compound; symmetry; method; remark; calculated minimum direct energy gap [eV]
HoErO2S; P3m1; HSE06 hybrid DFT; 4f levels left out; 4.31